| formula | space group | system | functional | result |
|---|---|---|---|---|
| InGaPAs | Pm | - | PBEsol | energy of formation -0.25 eV per atom |
| Cd2SeTe | P3m1 | ε_biax = +1.6% in the (0001) plane, all other strains zero | PET-OMat-S (machine-learned potential) | energy relative to the unstrained cell 4.465 meV/atom; mean in-plane stress, positive in tension 1.301 GPa |